Calculated properties

At the r²SCAN+rVV10 level, a top Al atom (originally bonded to 3 F and 3 O) carrying 1 CO on (0001) surface of fluorinated α-Al$_2$O$_3$, 10.2 F atoms/nm² (for a reconstructed variant of the surface, lateral cell area 1.37 nm²) (remark: the surface has many rebuilt forms, and lower ones may exist) shows a displacement of the Al atom toward the vacuum of 0.01 Å.